Formula & Symmetry & System & Functional & ⟨d_NN⟩ [Å] & Height difference between the highest and lowest nuclei in the film [Å] & Shortest interatomic distance [Å] \\
\hline
GdTe2 & P4/nmm & (100) surface, 6.6 Å film & PBEsol & 3.073 & 4.686 & 3.028 \\